At the r²SCANh level, In2Al4N3P3 (P3m1) shows a calculated widest gap near the Fermi level of 0.245 eV and a calculated gap between filled and empty levels of 0.245 eV.
According to r²SCAN, the (100) surface plane of WTiSiGe3 (C2) (thickness t = 10.5 Å) has a density of states within about 0.2 eV of the Fermi level of 0.456 states/eV per atom.